Formula	Symmetry	Case	Functional	Remark	Result	observed
Cs2KI3	-	(11-20) slab, slab thickness ca. 10 Å, Miller indices {110} referred to the underlying cubic lattice	HSEsol	-	theoretical electronic band gap 4.49 eV	-
Sr8Ag	No. 139	(1 0 0) slab, d_slab = 6.8 Å	DFT (r2SCAN)	-	N(E) within ~0.2 eV of EF 1.224 states/eV per atom	-
MgTiCuIn	P4mm	(110) surface, 10.7 Å film	BEEF-vdW	-	N(E) within ~0.2 eV of EF 0.987 states/eV per atom	-
HfPdZn4	No. 191	B_i^× center, 36-atom simulation cell, with respect to the elemental phases	DFT-PBEsol	-	formation enthalpy 1.10 eV	-
ZrClBr2	No. 63	-	rev-vdW-DF2	-	mean atomic volume 29.0 Å³ per atom	-
rock-salt ZrC	Fm-3m	Ga substituting for Zr, 1 in 16	hybrid DFT (HSE06)	doubtful: it includes the strain energy of another functional's geometry	substitution energy E_sub 6.18 eV	-
Sc3S2	No. 166	(11-20) slab, d_slab = 7.1 Å	HISS	-	E_vac − EF 2.99 eV	-
LiTaCoAl	No. 216	(1 1 0) slab, d_slab = 8.3 Å	HISS	-	E_vac − EF 3.48 eV	-
SrNi4Cu8	No. 139	-	MS-B86bl	doubtful: it includes the strain energy of another functional's geometry	enthalpy of formation 0.03 eV atom⁻¹	-
TiO2	P63/mmc	-	BEEF-vdW	-	electron band mass 1.04 m₀	TiO2 (anatase, I41/amd): electron mass 1 m_e (single crystal)
SrYCuSe3	No. 11	(0 0 1) slab, d_slab = 8.7 Å	DFT-PBEsol	-	IP 4.62 eV	-
Mg2BeCdS4	No. 160	Mn_Cd center (site 1 of 2), 1-in-6 replacement	DFT (r2SCAN)	-	cell spin magnetic moment 5 μ_B; largest on-site spin moment 4.293 μ_B	-